Q: What does DD-RSH-CAM give for C6H8N2O2 (P21/c) (at 4 GPa)?
A: The calculated energy gap is 4.24 eV.